First-principles data

| formula | space group | system | method | density of states within about 0.4 eV of the Fermi level [states/eV per atom] |
|---|---|---|---|---|
| Zr3TiRh4 | P4/mmm | Ta substituting for Zr (12-fold site), 1 in 12 | DFT (PBEsol) | 0.941 |
| La2Cu3PtGe4 | P-4m2 | neutral La vacancy, 30-atom cell | HSE12s | 0.391 |